Calculated properties

α-cristobalite SiO2(101) with 4.9 × 10¹⁴ F atoms per cm², ligand transfer F* + BI3 → I* + BFI2, which hands I to a top Si atom (originally bonded to 3 O and 1 F), in-plane supercell area: 1.63 nm2 by HSE06-D3(BJ)//r2SCAN+rVV10 (remark: r2SCAN+rVV10 missed its lab check on barriers) => activation barrier (from the adsorbed state) 1.44 eV, transition-state energy (relative to the separated reactants) 0.90 eV, reverse barrier (from the adsorbed products) 1.50 eV, overall barrier (largest rise from any state to a later one, desorption included) 1.44 eV